First-principles data

PBEsol run on ZrPdSi [Pnma], bismuth dopant on a zirconium site, 1 in 8 finished: substitution energy = 3.93 eV
optPBE-vdW run on Cd₃HgTe₄ [I4̄2m], antimony dopant on a tellurium site, 1 in 16 (remark: doubtful: it includes the strain energy of another functional's geometry) finished: substitution energy = 1.28 eV
PBEsol run on HfZr₃TiN₅ [I4mm], oxygen dopant on a nitrogen site (next to 4 Hf and 2 Zr), 1 in 25 finished: substitution energy = -1.14 eV
PET-OMAD-S (machine-learned potential) run on In7As2Sb5 [C2/m], Sn substituting for As, 1 in 6 (remark: doubtful) finished: substitution energy = 0.36 eV
SevenNet-0 (machine-learned potential) run on MgSc₃Ni₈ [Cm], cobalt dopant on a nickel site (site 1 of 4), 1 in 24 finished: substitution energy = 0.37 eV
LDA run on Cd₂ZnSe₃ [Imm2], bromine dopant on a selenium site (next to 2 Cd and 2 Zn), 1 in 15 (remark: doubtful: it includes the strain energy of another functional's geometry) finished: substitution energy = 0.63 eV
HSE06 run on In2SiO5 [P-1], Mg substituting for In (site 4 of 4), 1 in 8 (remark: doubtful: it includes the strain energy of another functional's geometry) finished: substitution energy = 0.42 eV
rev-vdW-DF2 run on chalcopyrite cadmium germanium arsenide, sulfur dopant on an arsenic site, 1 in 16 finished: substitution energy = -0.32 eV
PET-OMat-S (machine-learned potential) run on WMoCu₂Al₈ [P312], gallium dopant on an aluminum site (next to 6 Al, 3 Cu and 3 W), 1 in 24 finished: substitution energy = 0.23 eV
MACE-MPA-0 (machine-learned potential) run on Y₄SbAsSe₂ [P2/m], germanium dopant on an antimony site, 1 in 4 finished: substitution energy = -0.06 eV
r2SCAN run on K₂BaPtO₄ [I4̄m2], bismuth dopant on a platinum site, 1 in 4 (remark: doubtful: two programs disagree under PBEsol) finished: substitution energy = -0.06 eV
PBEsol run on LaCoNiAs₂ [Cmme], phosphorus dopant on an arsenic site (4-fold site), 1 in 12 finished: substitution energy = -0.61 eV
HSE06 run on tricalcium silicate [P6₃mc], fluorine dopant on an oxygen site (site 3 of 3), 1 in 20 finished: substitution energy = 2.11 eV
MACE-MPA-0 (machine-learned potential) run on Zn₃S₂Se [P2₁], aluminum dopant on a zinc site (site 2 of 3), 1 in 12 finished: substitution energy = -0.17 eV
r2SCAN run on ScRhNiSi₃ [C2/m], gallium dopant on a silicon site (3-fold site), 1 in 24 finished: substitution energy = 0.18 eV
MACE-MPA-0 (machine-learned potential) run on Sr₂Pt₃Al₄Ge [P4̄m2], tin dopant on a germanium site, 1 in 4 finished: substitution energy = 0.28 eV
HSE06 run on Zn₂STe [Cm], selenium dopant on a tellurium site (site 2 of 3), 1 in 9 finished: substitution energy = -0.73 eV
SevenNet-0 (machine-learned potential) run on InGa₄Al₃N₈ [Pm], carbon dopant on a nitrogen site (site 3 of 8), 1 in 16 finished: substitution energy = 3.23 eV
rMS-RPBEl run on KPrS2 [R-3m], Bi substituting for Pr, 1 in 7 (remark: doubtful: it includes the strain energy of another functional's geometry) finished: substitution energy = 4.38 eV
r2SCAN run on RbSb2Se4 [P-1], S substituting for Se (site 3 of 4), 1 in 24 finished: substitution energy = -0.10 eV
PBEsol run on double perovskite Ba₂LuIrO₆, lead dopant on an iridium site, 1 in 4 finished: substitution energy = 1.10 eV
HSE06 run on RbGaCr₂O₈ [C2/m], calcium dopant on a rubidium site, 1 in 4 (remark: doubtful: it includes the strain energy of another functional's geometry) finished: substitution energy = -1.57 eV
PBEsol run on Hf₃ZrS₃Se₅ [P1], chlorine dopant on a selenium site (site 1 of 5), 1 in 10 (remark: doubtful: it includes the strain energy of another functional's geometry) finished: substitution energy = -0.72 eV
HSE06 run on VW₂Si₆ [I4/mmm], tantalum dopant on a vanadium site, 1 in 4 finished: substitution energy = 0.24 eV
PET-OMat-S+D3(BJ) (machine-learned potential) run on MgTl₂SiSe₄ [I4̄2m], arsenic dopant on a selenium site, 1 in 16 finished: substitution energy = 1.83 eV
HSE06 run on Na₂ScSbSe₄ [P2/m], germanium dopant on an antimony site, 1 in 4 (remark: doubtful: it includes the strain energy of another functional's geometry) finished: substitution energy = 0.69 eV
SevenNet-0+D3(BJ) (machine-learned potential) run on MgCd₂Se₃ [P1], chlorine dopant on a selenium site (site 1 of 6), 1 in 12 finished: substitution energy = -0.73 eV
r2SCAN run on Nb6CP2 [C2/m], Ti substituting for Nb (14-fold site), 1 in 18 finished: substitution energy = -0.45 eV
PBEsol run on Sn₃PtS₆Te₂ [Cm], aluminum dopant on a tin site (next to 4 S and 2 Te), 1 in 12 finished: substitution energy = -1.07 eV
PBEsol run on tetragonal yttrium disilicide, cerium dopant on an yttrium site, 1 in 10 finished: substitution energy = -0.27 eV
optPBE-vdW run on Au2In [I4/mmm], Cu substituting for Au, 1 in 18 finished: substitution energy = 0.30 eV
r2SCAN run on ZrPtSi [P31m], bismuth dopant on a silicon site (next to 3 Pt and 6 Zr), 1 in 9 finished: substitution energy = 2.78 eV